First-principles data

Ruddlesden-Popper phase Sr5Ti4O13 with 1 La-for-Sr and 1 Al-for-Ti substitutions per 2 formula units, lowest-energy ordering found, stress-free, space group P1, RP reference cell with a ≤ b by GGA-PBEsol (remark: not checked against measurements; functionals disagree on whether it's polar; includes local shifts around the defects) => mean polar displacement of Ti along a 0.001 Å, mean polar displacement of Ti along b 0.011 Å, mean polar displacement of Ti along c 0.004 Å
BaTiO3 in the perovskite structure with 1 Sc and 1 F substituting for Ti and O, respectively, per 8 f.u., lowest-energy configuration found, zero stress, space group Cm, pseudocubic axes with a ≤ b ≤ c by r2SCAN+rVV10 (remark: not checked against measurements; includes local shifts around the defects) => mean polar displacement of Ti along a 0.085 Å, mean polar displacement of Ti along b 0.085 Å, mean polar displacement of Ti along c 0.151 Å
a (110) superlattice of perovskite BaTiO3 and BaSnO3, 3 and 1 cation planes in turn, stress-free, space group Pmm2, pseudocubic axes a ≤ b by r2SCAN+rVV10 (remark: not checked against measurements) => mean polar displacement of Ti along a 0.000 Å, mean polar displacement of Ti along b 0.000 Å, mean polar displacement of Ti along c 0.173 Å
perovskite CaTiO3:Zn (1 Zn_Ca per 8 f.u.), stress-relaxed, space-group Pm, pseudocubic cell edges a ≤ b ≤ c by r2SCAN+rVV10 (remark: not checked against measurements; the perovskite cell's tilts and polarity may come from its cation order; includes local shifts around the defects) => mean polar displacement of Ti along a 0.046 Å, mean polar displacement of Ti along b 0.000 Å, mean polar displacement of Ti along c 0.122 Å
indium- and tantalum-doped TiO2 anatase (1 In and 1 Ta in place of titanium in 16 formula units), most favorable arrangement found, cell and ions relaxed, space group Pm, axes referred to ideal anatase, a ≤ b by GGA-PBEsol (remark: not checked against measurements; functionals disagree on whether it's polar; includes local shifts around the defects) => mean polar displacement of Ti along a 0.007 Å, mean polar displacement of Ti along b 0.000 Å, mean polar displacement of Ti along c 0.000 Å
PbTiO3 crystallized in a perovskite lattice, pseudomorphic (110) layer, equibiaxial strain 0%, crystal symmetry P1, pseudocubic axis convention a ≤ b by GGA-PBEsol (remark: not checked against measurements) => mean polar displacement of Ti along a 0.009 Å, mean polar displacement of Ti along b 0.282 Å, mean polar displacement of Ti along c 0.097 Å
a (110) superlattice of perovskite SrTiO3 and CaTiO3, 1 and 3 cation planes in turn, stress-free, space group Pcc2, pseudocubic axes a ≤ b by GGA-PBEsol (remark: not checked against measurements; omits the quantum motion that keeps real SrTiO3 non-polar) => mean polar displacement of Ti along a 0.000 Å, mean polar displacement of Ti along b 0.000 Å, mean polar displacement of Ti along c 0.143 Å
rutile TiO2 with 1 Ti replaced by B and 1 interstitial hydrogen in a supercell of 16 formula units, lowest-energy configuration found, relaxed to zero stress, space group P1, parent rutile axes with a ≤ b by DFT-LDA (remark: not checked against measurements; the rutile cell can't hold a distortion that may lower it; undoped rutile TiO2 comes out much too soft; includes local shifts around the defects) => mean polar displacement of Ti along a 0.000 Å, mean polar displacement of Ti along b 0.035 Å, mean polar displacement of Ti along c 0.026 Å
perovskite CaTiO3 with 1 Zn_Ti and 2 Ta_Ti substitutions in 8 formula units, minimum-energy configuration among those sampled, fully optimized, P1 symmetry, a ≤ b ≤ c in pseudocubic notation by r2SCAN+rVV10 (remark: not checked against measurements; includes local shifts around the defects) => mean polar displacement of Ti along a 0.019 Å, mean polar displacement of Ti along b 0.010 Å, mean polar displacement of Ti along c 0.045 Å
perovskite BaTiO3 with 1 Bi_Ba and 1 Na_Ba substitutions in 8 formula units, lowest-energy config. found, stress = 0, SG P4mm, pseudocubic a ≤ b ≤ c by DFT-LDA (remark: not checked against measurements; functionals give different space groups; includes local shifts around the defects) => mean polar displacement of Ti along a 0.000 Å, mean polar displacement of Ti along b 0.000 Å, mean polar displacement of Ti along c 0.177 Å
a (110) superlattice of perovskite BaTiO3 and BaSnO3, 2 and 2 cation planes in turn, stress-free, space group Pma2, pseudocubic axes a ≤ b by GGA-PBEsol (remark: not checked against measurements) => mean polar displacement of Ti along a 0.000 Å, mean polar displacement of Ti along b 0.000 Å, mean polar displacement of Ti along c 0.168 Å
perovskite SrTiO3 with 1 In_Ti and 1 Nb_Ti substitutions in 8 formula units, minimum-energy configuration among those sampled, fully optimized, P1 symmetry, a ≤ b ≤ c in pseudocubic notation by r2SCAN+rVV10 (remark: not checked against measurements; omits the quantum motion that keeps real SrTiO3 non-polar; includes local shifts around the defects) => mean polar displacement of Ti along a 0.039 Å, mean polar displacement of Ti along b 0.096 Å, mean polar displacement of Ti along c 0.042 Å
CaTiO3 in the perovskite structure with 3 Nd and 3 Al substituting for Ca and Ti, respectively, per 8 f.u., space group P1, single quasi-random configuration, relaxed stress-free cell, referred to pseudocubic axes a ≤ b ≤ c by r2SCAN+rVV10 (remark: not checked against measurements; the perovskite cell's tilts and polarity may come from its cation order; includes local shifts around the defects) => mean polar displacement of Ti along a 0.002 Å, mean polar displacement of Ti along b 0.027 Å, mean polar displacement of Ti along c 0.040 Å